According to SG4, ScMoC2 (space group P63/mmc, no. 194) has a lowest ω_opt(Γ) (< 0 if imaginary) of 119.9 cm⁻¹.

At the DFT-PBEsol level, Ba2AgAu4As3 (space group P-4m2, no. 115) shows a lowest ω_opt(Γ) (< 0 if imaginary) of -26.18 cm⁻¹.

At the PET-OMat-S (machine-learned potential) level, Al5AsSb4 (space group R3m, no. 160) (+1% uniaxial strain parallel to [1-100]) shows a lowest ω_opt(Γ) (< 0 if imaginary) of 37.73 cm⁻¹.

At the DFT-PBEsol level, SrPtAuZn (space group R3m, no. 160) shows a lowest ω_opt(Γ) (< 0 if imaginary) of 79.96 cm⁻¹.

At the MACE-MPA-0 (machine-learned potential) level, CsRbOsO4 (space group I-4, no. 82) shows a lowest ω_opt(Γ) (< 0 if imaginary) of 55.03 cm⁻¹.

At the DFT-PBEsol level, Al4CO4 (space group Cmc21, no. 36) ((001) plane strained biaxially by -0.5%) shows a lowest ω_opt(Γ) (< 0 if imaginary) of 149.5 cm⁻¹, an average high-frequency dielectric constant of 3.356 and a long-wavelength index of refraction (isotropic average) of 1.832. Measurements on unstrained Al4CO4 (orthorhombic) find a refractive index of 1.985 (at 589 nm, least principal value).

According to DFT-PBEsol, ilmenite-type ZnGeO3 (space group R-3, no. 148) ((0001) plane strained biaxially by +2.4%) has a lowest ω_opt(Γ) (< 0 if imaginary) of 118.9 cm⁻¹, an average high-frequency dielectric constant of 4.658, a long-wavelength index of refraction (isotropic average) of 2.158 and a refractive index difference ne − no of -0.078.

According to DFT-PBEsol, BaTiN2 (space group P4/nmm, no. 129) has a lowest ω_opt(Γ) (< 0 if imaginary) of 81.64 cm⁻¹.